Computed values

DFT-r2SCAN predicts that BaPtSb2 (space group P2/m) has a mean distance from the Sb site to its 3 nearest neighbours of 2.783 Å.